First-principles data

At the rev-vdW-DF2 level, the reaction CCC(CH3)CO* + O* → CCC(CH2)CO* + OH* on the Ru(10-15) surface (remark: not checked against measurements) shows a ΔE_rxn (species adsorbed separately) of 0.37 eV. According to optB88-vdW//rev-vdW-DF2, CH3CH(CH3)O(a) → CH3C(CH3)O(a) + H(a) on the Mo(110) facet (remark: not checked against measurements) has a ΔE_rxn (species adsorbed separately) of 0.09 eV.